Simulation summary

| Crystal | Symmetry | Case | Functional | Remark | Result |
|---|---|---|---|---|---|
| Os-Al compound OsAl | #221 | In diffusing by the vacancy mechanism, substituting for Os, as a complex with a vacant Os site | optB86b-vdW on r²SCAN geometries | not checked against measurements | solute–vacancy binding energy (positive = attractive) 0.23 eV |
| Ru2Al3 | I4/mmm | Y migration by the vacancy mechanism, on Ru's site, paired with a vacancy of Ru | r²SCAN | - | magnetic moment of Y at the transition state 0 μB; transition-state relaxation volume 18.6 Å3; d_min(Y-Ru) at the TS 2.68 Å; d_min(Y-Al) at the TS 2.76 Å |
| bare (0001)-oriented β-Si3N4 surface | - | O atom (in C5MoO5; bonded to C, and to Si of the surface; O-C 1.35 Å, O-surface Si 1.66 Å) of reacted Mo(CO)6 (split into C5MoO5 (on N and Si) and CO (on N and Si)), 0.67 nm⁻² coverage | PBEsol ΔSCF on r²SCAN+rVV10 geometries | not checked against measurements; the surface is metastable, as it has a lower form; other products may be lower | core-level O 1s binding-energy shift relative to O bonded to C in gaseous hexacarbonylmolybdenum -1.50 eV |
| Si(100)-(2×1), with one H on each dimer atom | - | etch step (*Si)2(*SiH)Si• + CHF3(g) → (*Si)2(*SiH)SiF + CHF2(g) (the dangling bond taking F from CHF3), 1.18 nm² cell | RPBE//r²SCAN+rVV10 | not checked against measurements | energy of adsorption before reaction (negative = favourable) 0.16 eV; relative energy of the separated products (separated reactants = 0) -0.32 eV; energy change on forming the adsorbed products from the separated reactants -0.14 eV; energy required to desorb the volatile reaction product -0.17 eV |
| amorphous mixed oxide of indium, gallium and zinc in the atomic proportions 1:4:1 | - | O atom (bonded to 1 In and 2 Ga; 3.03 Å from the defect) at interstitial H (charge +1; as a hydroxyl; nearest metals Ga at 2.4 Å, Ga at 2.4 Å, Ga at 2.8 Å, Zn at 3.0 Å and Ga at 3.1 Å) | LAK on r²SCAN geometries | such values missed their lab check; a learned potential made the glass | electric quadrupole coupling constant C_Q of the O-17 nucleus 5.07 MHz |
| Co diffusion along the (11-22)[1-100] symmetric tilt grain boundary in hcp Ru | - | - | RPBE | the same calculation in r2SCAN missed its lab check | E_seg relative to the most stable bulk Ru site (negative = bound) -0.10 eV |
| argutite (GeO2) | - | interstitial Fe (Fe_i) | r²SCAN with HSE06 band edges | a lower state may be missing; a further charge may be stable | lowest charge state that is stable 0.00 e |
| zinc-blende GaAs | F-43m | N on As's site next to O on As's site, charge 0, spin 1/2, about Cs symmetry, nucleus: As with 4 Ga at 2.45 to 2.46 Å, 6.28 Å from the atom with the most spin, mean of 2 alike | HSE06 | this charge is never the stable one | N↑ − N↓ in the atom's Voronoi cell 0.015 electrons; atomic s spin population ρ_s (PAW sphere) 0.002 electrons; atomic p spin population ρ_p (PAW sphere) 0.007 electrons |
| 4H-SiC | - | As–N complex (As_Si–N_i), lowest-energy structure taken separately for each charge | DD-r²SCAN | not checked against measurements | lowest eigenvalue of the elastic dipole tensor in charge state 0 (positive for lattice expansion) 5.0 eV; P_2 (q = 0), elastic dipole tensor eigenvalue with P_1 ≤ P_2 ≤ P_3 (positive for expansion) 12.9 eV; largest principal value of the elastic dipole tensor in charge state 0 (positive for lattice expansion) 34.6 eV |
| titanium aluminum nitride Ti2AlN | #194 | F at a vacancy trap on the Al sublattice, F at a site neighboring 3 Ti | PBEsol on rescaled r²SCAN geometries | not checked against measurements | E_b of interstitial F to the vacancy (no ZPE, E_b > 0 for attraction) 1.94 eV; energy released when the vacancy captures an interstitial F atom (positive if exothermic, with r²SCAN zero-point correction) 1.92 eV |
| α-quartz SiO2(0001) with 9.7 geminal silanols per nm² | - | band of the umbrella of CH3 bonded to Si (3 modes per cell) at the reacting site after the step O-H* + SiMe3(NMe2) → O-SiMe3* + HNMe2, 1.4 nm² cell | rev-vdW-DF2 | not checked against measurements; the product may have lower forms | per-cell infrared absorption intensity for light polarized normal to the surface 15 km/mol |
| surface reaction AlHF_ads → AlF_ads + H_ads on single-crystal Pt(111) | - | - | harmonic transition-state theory on RPBE//rev-vdW-DF2 | the saddle is mainly another motion than the bond's breaking | log₁₀ of the forward rate constant k_f (s⁻¹) at 200 °C 12.1; log₁₀ of the forward rate constant k_f (s⁻¹) at 300 °C 12.2; log₁₀ of the forward rate constant k_f (s⁻¹) at 400 °C 12.3; base-10 logarithm of the per-site reverse rate constant in s⁻¹ at 300 °C and unit coverages 0.7 |
| two-layer MgI2 with antiparallel alignment and atomic planes ordered AbC AcB from bottom to top | - | atomic planes listed from the bottom, A/B/C for anions and a/b/c for cations | rev-vdW-DF2 | not checked against measurements | potential step (top vacuum minus bottom vacuum) 8.2 mV; interlayer C-mode frequency (rigid-layer approximation) 12.7 cm⁻¹; interlayer breathing mode frequency in the rigid-layer approximation 25.9 cm⁻¹; V_top − V_bottom (mean electrostatic potential at each layer's atoms) 7.2 mV |
| interstitial H atom close to the interface of amorphous SiO2 with single-layer MoS2 | - | 0.4 Å into monolayer MoS2 from interface 2, bonded to 1 O in charge state +1 and to 1 S in charge state -1 | HSE06+D3(BJ) | one site in one model | net magnetic moment (spin only) in charge state +1 0.00 μB; nearest-neighbour distance of the H atom (H–O), q = +1 1.004 Å; IAO partial charge on H (charge state +1) 0.39 e |
| zirconium-doped Zn2SnO4 (P4122) with Zr substituting on 3.12% of Zn sites (7.7×10²⁰ cm⁻³) | - | periodic supercell, dopant charge state q = 0, site next to 6 O, undoped r2SCAN cell parameters, site point group 2, SOC not included | TASK on r²SCAN geometries | not checked against measurements; another form is close in energy, and other methods may prefer it | free-electron density normalized to the dopant density (n/N_dop) 2 |
| Si-O bond breaking by acid hydrolysis (H3O⁺, aqueous) in the Si(OSiH3)(OH)2-OH cluster model of SiO2 | - | extra explicit waters: 3, etchant: 1 M, mechanism: associative | DLPNO-CCSD(T)/CBS//B3LYP-D4 plus ωB97M-V/SMD solvation | this method missed its lab check; the change with temperature is unreliable; probably too high, as the hydronium must stay beside the bond | base-10 logarithm of the per-bond Eyring rate in s⁻¹ at 80 °C and an etchant concentration of 1 mol L⁻¹ -0.2; base-10 logarithm of the per-bond Eyring rate in s⁻¹ at 160 °C and an etchant concentration of 1 mol L⁻¹ 0.3 |
| H-covered In0.5Ga0.5P(001) (2×2) | - | band of the rock of CH3 bonded to Zn (2 modes per cell) at the reacting site after the step Zn(CH3)2(g) + H* → ZnCH3* + CH4(g) (at a surface P atom; with one H on each dimer), A_cell = 1.3 nm² | GGA-PBEsol | the product may have lower forms | intensity-weighted average harmonic wavenumber 669 cm⁻¹ |
| diffusion of the pair of substitutional Si and a vacancy on Ti sites along the Σ5 (310)[001] symmetric tilt grain boundary in rock-salt TiN | - | - | GGA-PBEsol | not checked against measurements | diffusion barrier along [001] 3.09 eV; diffusion barrier along [1-30] 3.15 eV; lowest-direction migration energy relative to bulk -0.88 eV; migration barrier in the easiest direction minus the bulk's, plus the segregation energy -1.75 eV |
| amorphous In-Ga-Zn oxide (In:Ga:Zn = 2:1:3) | - | O atom (bonded to 3 In and 1 Zn; 2.91 Å from the defect) at an O vacancy holding one H (charge +1; as H on metal; the missing O was bonded to 2 In and 2 Zn; nearest metals Zn at 1.8 Å, In at 2.0 Å, In at 2.5 Å, Zn at 2.7 Å and In at 3.5 Å) | r²SCAN | not checked against measurements; a learned potential made the glass; without the cell's charged background, about 0.2 eV higher per unit of positive charge; with the core hole its sign may differ | O 1s binding energy shift in the initial-state approximation, relative to the O mean in the pristine film -0.28 eV; initial-state ΔBE(O 1s) vs. the same atom without the defect 0.09 eV |
| Ga-Zn-O in the amorphous phase (Ga:Zn at. ratio 2:1) | - | O atom (bonded to 1 Ga and 3 Zn; 3.45 Å from the defect) at an O vacancy with one H 3.0 Å away (charge -1; as H on metal; the missing O was bonded to 2 Ga and 2 Zn; the metals nearest to the vacant site are Ga at 1.1 Å, Ga at 1.7 Å, Zn at 2.5 Å, Ga at 3.2 Å and Zn at 3.4 Å) | r²SCAN | not checked against measurements; a learned potential made the glass; metals trap two of the electrons; includes a lasting rearrangement of the glass; without the cell's charged background, about 0.2 eV higher per unit of positive charge; with the core hole its sign may differ | O 1s binding energy shift in the initial-state approximation, relative to the O mean in the pristine film -0.40 eV; initial-state ΔBE(O 1s) vs. the same atom without the defect 0.33 eV |
| diffusion of the pair of substitutional Ni and a vacancy on Si sites in bulk C11b MoSi2 | - | - | r²SCAN | not checked against measurements | E_mig 0.51 eV |
| one Ag adatom at the A step of Ir(111), the step with a square microfacet | - | - | transition-state theory on RPBE with r²SCAN+rVV10's prefactor | the same calculation in r2SCAN+rVV10 missed its lab check on barriers; only a scale, as the barrier is under 3 kT | rate constant k(25 °C) per path for descent of the step by hopping 6.7e+10 s⁻¹; rate constant k(100 °C) per path for descent of the step by hopping 1.2e+11 s⁻¹; rate constant k(250 °C) per path for descent of the step by hopping 2.4e+11 s⁻¹; rate constant k(400 °C) per path for descent of the step by hopping 3.5e+11 s⁻¹ |
| single N atom on freestanding graphene with a pore formed by removing one C₆ ring and replacing the 6 edge atoms with O | - | - | RPBE-D3(0) on r²SCAN+rVV10 geometries | r2SCAN+rVV10 missed the one such barrier measured; bonds of the sheet break open; partly strain, at r2SCAN+rVV10's lattice constant | energy of the membrane-crossing transition state relative to the separated atom and sheet -1.59 eV; energy relative to ½ N2 at the transition state for passing through 3.44 eV; penetration TS energy referenced to an adatom on the defect-free sheet -0.94 eV |
| ordered PbZr0.5Ti0.5O3 | #160 | Mn on the Zr site (MnZr) | r²SCAN with HSE06 band edges | a further charge may be stable; this method missed its lab check | lowest charge state that is stable -2 e |
| monoclinic ZrO2 | - | Ta on the Zr site (TaZr), charge 0, spin 1/2, about C1 symmetry, nucleus: Zr with 7 O at 2.06 to 2.27 Å, 3.47 Å from the atom with the most spin | HSE06 | hardly checked against measurements for such a metal; the isotropic part is numerically unsure by about 3 MHz; the isotropic part lacks core polarization | A(⁹¹Zr) principal value (smallest in magnitude) -3.46 MHz; ⁹¹Zr principal hyperfine coupling constant of intermediate magnitude -3.53 MHz; ⁹¹Zr principal hyperfine coupling constant of largest magnitude -4.79 MHz |
| amorphous mixed oxide of indium, gallium and zinc in the atomic proportions 1:3:6 | - | O atom (bonded to 2 Ga and 1 Zn; 2.73 Å from the defect) at interstitial H (charge -1; as H on metal; nearest metals Zn at 1.7 Å, Ga at 1.9 Å, Zn at 2.1 Å, Ga at 2.4 Å and Zn at 2.9 Å) | r²SCAN | not checked against measurements; a learned potential made the glass; usually not the lowest form at this charge; without the cell's charged background, about 0.2 eV higher per unit of positive charge; with the core hole its sign may differ | O 1s binding energy shift in the initial-state approximation, relative to the O mean in the pristine film 0.01 eV; initial-state ΔBE(O 1s) vs. the same atom without the defect -0.13 eV |
| single Cr atom adsorbed on monolayer 1T-HfS2 | - | - | HSE06//r²SCAN+rVV10 | the same calculation in r2SCAN+rVV10 missed its lab check on barriers; the program warned about an electronic state; may depend on the cell and k-mesh | hopping diffusion barrier E_hop along the lowest-barrier direction 0.380 eV |
| hydrogen-covered InN(0001) | - | reaction In(CH3)3(g) + H* → In(CH3)2* + CH4(g) (exchange with a surface group; the molecule's C atom bonds to the surface group's H atom, and the rest of the molecule stays on the surface) at a surface In atom, H on 3 of every 4 surface atoms, 1.30 nm² slab cell | transition-state theory on HSE06-D3(BJ)//r²SCAN+rVV10 | not checked against measurements; a carrier lies partly on the slab's underside; other bonds change too | log10 r (r in s⁻¹ per free site), from the gas phase at 1 Torr and 400 °C -0.6; log10 r (r in s⁻¹ per free site), from the gas phase at 1 Torr and 550 °C -0.5; log10 r (r in s⁻¹ per free site), from the gas phase at 1 Torr and 700 °C -0.4 |
| SnCl3(OH2)⁺ formation from gas-phase SnCl4(OH2) (e⁻ + SnCl4(OH2) → SnCl3(OH2)⁺ + Cl + 2e⁻) | - | - | CCSD(T)//ωB97X-D3(BJ) | not checked against measurements | 0 K thermochemical threshold energy 10.80 eV |
| wurtzite AlN | P63mc | C on N's site next to Ti on Al's site, charge +1, spin 1/2, about C3v symmetry, nucleus: N with 1 Ti at 1.92 Å and 3 Al at 1.92 to 1.93 Å, 3.15 Å from the atom with the most spin, mean of 3 alike | DD-PBE0 on HSE06 geometries | - | a_iso(¹⁴N) -0.77 MHz; nitrogen-14 anisotropic hyperfine parameter (A∥ − a)/2 0.06 MHz; quadrupolar coupling constant C_Q for nitrogen-14 -0.42 MHz; N↑ − N↓ in the atom's Voronoi cell -0.006 electrons |
| tetragonal polymorph of HfO2 (P42/nmc) with 3.12% of its cation sites taken by Mg and 6.25% by Ta | - | relaxed lattice parameters and positions (zero stress), one Hf29Ta2MgO64 SQS, no configurational averaging | r²SCAN+rVV10 | not checked against measurements | theoretical energy band gap (counting any defect levels) 4.43 eV |
| monoclinic HfO2 | P21/c | Lu on Hf's site next to a vacancy of O, charge 0, spin 1/2, on the O site with 3 Hf at a mean 2.08 Å, about C1 symmetry, nucleus: Hf with 6 O at 2.04 to 2.23 Å, 3.44 Å from the atom with the most spin | HSE06 | hardly checked against measurements for such a metal; the orbital term is left out, and may be large; the isotropic part lacks core polarization | isotropic hyperfine coupling constant of ¹⁷⁷Hf 82.2 MHz; axial part (A∥ − A_iso)/2 of the ¹⁷⁷Hf hyperfine tensor 10.0 MHz |